Al(CH₃CH(CH₂)CH₃)3* + RhF₆* → Al(CH₃CH(CH₂)CH₃)3F* + RhF₅* on the Al/Rh-terminated RhAl(110) surface by optB88-vdW//rev-vdW-DF2 (remark: the same calculation in rev-vdW-DF2 missed its lab check; no saddle, as the path falls straight to the products; further bonds break past the saddle; the top lies below the separated reactants or products) -> E_a along the proposed path (from separately adsorbed reactants) -2.21 eV
the reaction ScI3* + H* → ScI2* + HI* on Sc/Si-terminated ScSi(010) (axes c < a < b) by RPBE//rev-vdW-DF2 (remark: close to its periodic image, so may depend on the cell's size; no saddle, and the path may rise further) -> E_a along the proposed path (from separately adsorbed reactants) 2.78 eV
RhCl₂(a) + H(a) → RhCl(a) + HCl(a) step at the silicon-terminated (011) plane of the MnP-type phase of RhSi (indexed with b < a < c) by optB88-vdW//rev-vdW-DF2 (remark: the same calculation in rev-vdW-DF2 missed its lab check; no saddle was found on the path) -> E_a along the proposed path (from separately adsorbed reactants) 0.93 eV
H₂O + Cl → HCl + OH reaction with all species adsorbed on Al/Ir-terminated IrAl(110) by optB88-vdW//rev-vdW-DF2 (remark: the same calculation in rev-vdW-DF2 missed its lab check; no saddle, and the path may rise further) -> E_a along the proposed path (from separately adsorbed reactants) 0.85 eV
formation of CH₃C(O)CHC(CH₂)O* + OH* from acac* + O* on the Ni(111) facet, acac: acetylacetonate by rev-vdW-DF2 (remark: this method missed its lab check; no saddle was found on the path) -> E_a along the proposed path (from separately adsorbed reactants) 0.99 eV
reaction Ni(tmeda)Cl2* + Al(N(CH3)2)2* → Ni(tmeda)Cl* + Al(N(CH3)2)2Cl* on Al/Ni-terminated NiAl(110), tmeda: tetramethylethylenediamine by r²SCAN+rVV10//rev-vdW-DF2 (remark: the same calculation in rev-vdW-DF2 missed its lab check; no saddle was found on the path) -> E_a along the proposed path (from separately adsorbed reactants) 0.35 eV
reaction TiCl* + H* → Ti* + HCl* on Si-terminated TiSi(210) (axes b < c < a) by rev-vdW-DF2 (remark: this method missed its lab check; no saddle was found on the path) -> E_a along the proposed path (from separately adsorbed reactants) 2.47 eV
the reaction H2O* + O* → 2 OH* on Al-terminated RuAl(100) by RPBE//rev-vdW-DF2 (remark: no saddle, as the path falls straight to the products) -> E_a along the proposed path (from separately adsorbed reactants) 0.01 eV